{"compound": "LaYAl2O6", "space_group": "I-42m", "system": "+3% biaxial strain parallel to (001), zero out-of-plane strain", "method": "DFT-PBE", "remark": "doubtful", "hole mass (harmonic mean over directions) [m_e]": 2.381}
{"compound": "ordered PbCl0.4Br1.6", "space_group": "P4/n", "method": "DFT-PBE", "remark": "doubtful", "hole mass (harmonic mean over directions) [m_e]": 1.430}
{"compound": "InGaS2", "space_group": "P-6m2", "method": "rev-vdW-DF2", "volume [Å³ per atom]": 24.0}
{"compound": "ZrNi4As2", "space_group": "P42/mnm", "system": "+1% biaxial strain in the (001) plane", "method": "DFT (LDA)", "theoretical band gap [eV]": 0.00}
{"compound": "zirconium mononitride", "space_group": "P63/mmc", "method": "SevenNet-0 (machine-learned potential)", "remark": "without LO-TO splitting", "highest zone-center phonon frequency [cm⁻¹]": 377}
{"compound": "fcc nickel", "method": "PET-OMat-S (machine-learned potential)", "shear modulus (Hill average) [GPa]": 93.11, "Young's modulus (Hill average) [GPa]": 242.8, "elastic constant C11 [GPa]": 283.6, "elastic constant C12 [GPa]": 168.2, "elastic constant C44 [GPa]": 128.3, "Poisson's ratio (Hill average)": 0.304, "measured": "shear modulus 78 GPa (approximate value), Young's modulus 207 GPa (fcc, average), C11 245 GPa (fcc), C12 150 GPa (fcc, single crystal, 300 K), C44 124.7 GPa (cubic, single crystal, 298 K), Poisson's ratio 0.306 (isotropic, unmagnetised)"}
{"compound": "PbSn4Se5", "space_group": "I4/mmm", "system": "uniaxial [100] strain of +2.25%, laterally clamped", "method": "DFT-PBEsol", "longest distance from Se to its first shell of neighbours [Å]": 3.047}
{"compound": "ScGe2SbTe5", "space_group": "P3m1", "system": "[1-100]–[0001] shear strain: +1.5%", "method": "r2SCANh", "theoretical band gap [eV]": 0.70}
{"compound": "RbCdI3", "space_group": "P63mc", "method": "PET-OMAD-S+D3(BJ) (machine-learned potential)", "remark": "without LO-TO splitting", "highest zone-center phonon frequency [cm⁻¹]": 158}
{"compound": "monoclinic WO3", "space_group": "P21/c", "system": "+2% biaxial strain in the (001) plane", "method": "DFT-r2SCAN", "remark": "doubtful", "hole mass (harmonic mean over directions) [m_e]": 1.822}
{"compound": "MgZn2O3", "space_group": "I-4m2", "system": "-0.5% equibiaxial strain in (100)", "method": "DFT-PBEsol", "energy relative to the unstrained cell [meV/atom]": 0.465, "mean in-plane stress, positive in tension [GPa]": -1.067}
{"compound": "HfNbO4", "space_group": "P-4m2", "system": "at 6 GPa", "method": "DFT-PBEsol", "theoretical band gap [eV]": 0.00}
{"compound": "Sn2PtS5Se", "space_group": "Cm", "method": "SevenNet-0+D3(BJ) (machine-learned potential)", "volume [Å³ per atom]": 20.8}
{"compound": "Mg3CdO4", "space_group": "Pm-3m", "system": "-1% biaxial strain in the (001) plane", "method": "DFT-PBEsol", "lowest optical phonon at the zone centre (negative if imaginary) [cm⁻¹]": 128.3, "mean electronic relative permittivity": 3.926, "long-wavelength refractive index (mean over directions)": 1.982, "birefringence (extraordinary less ordinary index)": 0.008}
{"compound": "MoTi2N3", "space_group": "P-3m1", "method": "SCAN", "density of states within about 0.2 eV of the Fermi level [states/eV per atom]": 0.485}
{"compound": "In2GaSbAs2", "space_group": "Imm2", "method": "DFT-PBEsol", "lowest optical phonon at the zone centre (negative if imaginary) [cm⁻¹]": 48.36}